formula & space group & case & method & lowest optical phonon frequency at Γ (imaginary shown as negative) [1/cm] \\
\hline
CuAu-I ordered GaInAs2 & P-4m2 & +1% biaxial strain in the (001) plane & DFT-PBE & 60.47 \\